crystal & case & theory & remark & result \\
\hline
clean ruthenium (0001) surface & inhibitor layer of methanethiol (bound by MeSH → CH3S* + ½ H2), supercell area of 1.57 nm² & rev-vdW-DF2//r²SCAN+rVV10 & r2SCAN+rVV10 missed its lab check on layers' densities and losses & reaction energy per added molecule (from 0 to 0.6 per nm²) -2.38 eV; reaction energy per added molecule (from 0.6 to 1.3 per nm²) -2.28 eV; reaction energy per added molecule (from 1.3 to 2.5 per nm²) -2.17 eV; reaction energy per added molecule (from 2.5 to 3.2 per nm²) -2.04 eV; reaction energy per added molecule (from 3.2 to 4.4 per nm²) -1.98 eV; reaction energy per added molecule (from 4.4 to 5.1 per nm²) -1.58 eV \\
unmodified TiN (100) surface & ordered monolayer of the thiol C8H18S (R-SH → RS* + ½ H2, R = octyl) & optB88-vdW on rev-vdW-DF2 geometries & not checked against measurements; a small difference, which magnifies errors & reaction energy per added molecule (on going from 3.20 to 3.74 per nm², negative if favourable) -2.3 eV; reaction energy per added molecule (on going from 3.74 to 4.48 per nm², negative if favourable) -2.4 eV \\
clean molybdenum (110) surface & inhibitor layer of butyl(dimethylamino)dimethylsilane (bound by SiMe2(nBu)(NMe2) → SiC8H20N* + ½ H2), supercell area of 1.54 nm² & RPBE//r²SCAN+rVV10 & r2SCAN+rVV10 missed its lab check on layers' densities and losses & reaction energy per added molecule (from 0 to 0.7 per nm²) 0.48 eV; reaction energy per added molecule (from 0.7 to 1.3 per nm²) 0.88 eV; reaction energy per added molecule (from 1.3 to 2 per nm²) 1.73 eV \\
methyl-terminated amorphous SiO$_{2}$ with residual OH (2.8 Si-CH$_{3}$ and 1.4 OH per nm²), a model of SiOCH & inhibitor layer of trimethoxy(phenyl)silane (bound by SiPh(OMe)3 + H* → SiC8H11O2* + CH4O), supercell area of 1.45 nm² & r²SCAN+rVV10 & this method missed its lab check on layers' densities and losses; another form might fill its gaps; one patch of a glass that a learned potential made; the slab may have a lower form; this layer may not form & reaction energy per added molecule (from 0 to 0.7 per nm²) -0.73 eV; reaction energy per added molecule (from 0.7 to 1.4 per nm²) 0.48 eV \\